Calculations on a single Mo adatom on Ag-substituted Cu(111) (Ag in 1/4 of the top layer) with RPBE (remark: the same calculation in r2SCAN+rVV10 missed its lab check on metal adatoms; the added element's arrangement is assumed) yield an adsorption energy from the free atom (negative if bound) of -2.212 eV.
With r²SCAN+rVV10, we obtain for a lone molybdenum adatom on monolayer MoS2 (remark: this method missed its lab check on metal adatoms; functionals disagree on its spin) an adsorption energy from the free atom (negative if bound) of -1.141 eV.
With RPBE, we obtain for a single Ru atom adsorbed on Co(0001) at a biaxial strain of −3% (remark: the same calculation in r2SCAN+rVV10 missed its lab check on metal adatoms) an adsorption energy from the free atom (negative if bound) of -4.122 eV.
With GGA-PBEsol, we obtain for a single Co adatom on Si-substituted Mo(110) (Si in 1/4 of the top layer) (remark: the same calculation in r2SCAN+rVV10 missed its lab check on metal adatoms; functionals disagree on its spin; the added element's arrangement is assumed) an adsorption energy from the free atom (negative if bound) of -5.098 eV.
Calculations on a single Mo adatom on Ru-substituted Ta(110) (Ru in 1/4 of the top layer) with GGA-PBEsol (remark: the same calculation in r2SCAN+rVV10 missed its lab check on metal adatoms; the added element's arrangement is assumed) yield an adsorption energy from the free atom (negative if bound) of -5.856 eV.
Calculations on a single Cu adatom on Sn-substituted Ru(0001) (Sn in 1/4 of the top layer) with GGA-PBEsol (remark: the same calculation in r2SCAN+rVV10 missed its lab check on metal adatoms; the added element's arrangement is assumed) yield an adsorption energy from the free atom (negative if bound) of -3.384 eV.
Calculations on a single Ru atom adsorbed on W(110) at a biaxial strain of −1.5% with RPBE (remark: the same calculation in r2SCAN+rVV10 missed its lab check on metal adatoms) yield an adsorption energy from the free atom (negative if bound) of -6.182 eV.
With RPBE, we obtain for a single Ir adatom on Ir(111) with 25% of the surface-layer atoms replaced by Zn (remark: the same calculation in r2SCAN+rVV10 missed its lab check on metal adatoms; the added element's arrangement is assumed) an adsorption energy from the free atom (negative if bound) of -5.216 eV.
Calculations on a single Al adatom on Al(111) with 25% of the surface-layer atoms replaced by Ta with RPBE (remark: the same calculation in r2SCAN+rVV10 missed its lab check on metal adatoms; the added element's arrangement is assumed) yield an adsorption energy from the free atom (negative if bound) of -2.321 eV.
With r²SCAN+rVV10, we obtain for a single Mo atom adsorbed on Rh(111) at a biaxial strain of −3% (remark: this method missed its lab check on metal adatoms; the slab's magnetism may be an artefact) an adsorption energy from the free atom (negative if bound) of -4.269 eV.